Crystal; Case; Method; ΔH_sol(Al on W site) [eV]; Heat of solution of aluminum on the tungsten sublattice at the solubility limit [eV]; ΔV per Al-for-W substitution [Å^3]
A15 W; dilute Al impurity; r²SCAN; 0.05; 0.38; -2.6